DFT results

crystal  space group  method  result
TaCoAs₂  #194  r2SCAN+rVV10  volume 15.3 Å³/atom
NiSnSb2S6  P21/c  r2SCAN+rVV10  largest atomic moment 1.37 μB; magnetisation 0.00 T; lead of parallel spins over the best other order -16.4 meV per magnetic atom